Computed values

With TASK, we obtain for nitrogen vacancy near the interface of (1-100)-oriented GaN with SiO2 (0.5 Å from interface 1 on the GaN side) (remark: one site in one model; the defect moves or rebonds away from this site; includes a wider rearrangement of the stack; the same calculation in HSE06 missed its lab check) an Et − Ev (+3/+1), GaN of 1.29 eV. Calculations on an adsorbed Au monomer at a type-B step (triangular microfacet) on Pt(111) with PBEsol yield an adatom energy at the step bottom relative to the terrace of -0.717 eV. Calculations on the gas-phase conversion of SiCl3NH2 to SiCl2(NH2)2 via protonolysis by NH3 with release of HCl with r²SCAN-D4//ωB97X-D3(BJ) (remark: the same calculation in ωB97M-V missed its lab check on activation energies) yield a Δ‡H at 298 K (singlet PES, referenced to separated reactants) of 24.4 kJ/mol. Calculations on an interstitial lithium atom complexed with a hafnium-for-silicon substitution in alpha-quartz SiO2 (charge 0, spin 1/2, about C2 symmetry, nucleus: O with 1 Si at 1.59 Å, 1 Li at 1.82 Å and 1 Hf at 2.04 Å, 2.04 Å from the atom with the most spin, mean of 2 alike) with DD-PBE0 on HSE06 geometries (remark: this charge is never the stable one) yield a ¹⁷O A_iso of -20.0 MHz, a ¹⁷O anisotropic HFCC A_aniso (A∥ = A_iso + 2A_aniso) of -4.29 MHz, a ¹⁷O NQCC of -3.02 MHz and an atomic spin population (Voronoi partitioning) of 0.064 electrons. Calculations on SiH3CH3* → SiH2CH3* + H* on Si-terminated PtSi(011) (b < a < c) with 17.7 Pt nm⁻² preadsorbed (surface cell area 1.58 nm²) with rev-vdW-DF2 (remark: this method missed its lab check on clean surfaces' barriers; an adsorbed state may be short-lived; no saddle was found on the path) yield a height of the proposed path's energy maximum above the individually adsorbed products of 1.15 eV. With r²SCAN on r²SCAN+rVV10 geometries, we obtain for an O atom (bonded to C, and to Cu of the surface) of intact adsorbed HCOOH on bare Cu(100) surface (coverage = 0.99/nm2) a ground-state Bader charge of O of -1.21 e, a Q_Bader of O (final state, incl. core-hole charge) of -0.75 e and a core-hole-induced increase in the adsorbate's Bader electron count (overestimates CT) of 0.68. With LAK on r²SCAN geometries, we obtain for an O atom (bonded to 3 In and 1 Ga; 3.69 Å from the defect) at an O vacancy (charge +2; the missing O was bonded to 1 In, 2 Ga and 1 Zn; nearest metals In at 2.4 Å, Ga at 2.5 Å, Zn at 2.7 Å, Ga at 2.8 Å and Zn at 3.2 Å) in amorphous In-Ga-Zn oxide (In:Ga:Zn = 1:4:1) (remark: such values missed their lab check; a learned potential made the glass; includes a lasting rearrangement of the glass) a NQCC C_Q for ¹⁷O of 2.71 MHz. Calculations on B on Be's site next to interstitial H in wurtzite BeO (space group P63mc) (charge -4, C1 symmetry, local vibrational mode: the highest of 2, mainly a stretch of B-H) with r²SCAN (remark: the structure may be metastable in r2SCAN) yield a harmonic vibrational frequency of 2886 cm-1, an ω_harm (defect H → D) of 2117 cm-1 and a harmonic wavenumber ν̃ after ¹¹B → ¹⁰B isotope substitution of the defect boron atom of 2896 cm-1. With LAK on r²SCAN geometries, we obtain for an O atom (bonded to 2 Ga and 1 Zn at 1.82 to 2.04 Å) in a-Ga-Zn-O (cation ratio Ga:Zn = 2:1) (pristine, quenched model 7) (remark: such values missed their lab check; a learned potential made the glass) a NQCC C_Q for ¹⁷O of 6.29 MHz. Calculations on an unsupported (10-10) film with a thickness of 1.68 nm, made of Pd2Si (space group P-62m) (21-atomic-layer slab, Pd-terminated on both sides, unrelaxed spacing of 0.34 Å to the subsurface Si layer) with PBEsol + non-self-consistent spin-orbit coupling on rescaled r²SCAN geometries yield a N(EF) of 0.206 states/(eV atom). With r²SCAN+rVV10//rev-vdW-DF2, we obtain for the reaction Ru(Me-amd)2(CO)2* → Ru(Me-amd)(CO)2* + Me-amd* on Al-terminated RuAl(100) precovered with 1.9 Me-amd per nm² (1.61 nm² cell, Me-amd: N,N'-dimethylacetamidinate) (remark: the same calculation in rev-vdW-DF2 missed its lab check on clean surfaces' barriers; any barrier to entering the layer is left out; DFT didn't follow the whole path) a transition-state energy relative to the gas-phase reactant of -1.32 eV. Calculations on the transition state for P diffusion into Si-terminated NbSi2(10-12) (P at 1.0 at./nm², between its strongest binding sites 0 to 2.15 Å and 2.15 to 4.3 Å under the surface) with rev-vdW-DF2 (remark: the saddle leads to a state with a displaced host atom) yield a lower of the two P vibrational frequencies perpendicular to the path (host atoms fixed) of 325 cm-1 and a higher frequency of the two P modes orthogonal to the reaction coordinate in a rigid host of 399 cm-1.